Computed values

Formula  Space group  System  Theory  Remark  Photon energy at α = 1 × 10⁴ cm⁻¹ [eV]
AgP$_2$YZn  P3m1, No. 156  gap: HSE06, wavelength: 589, thickness: 500  r2SCAN with independent particles and HSE06's gap, where absorption reaches 1 per μm  by direct transitions alone, 0.42 eV above the indirect gap  1.52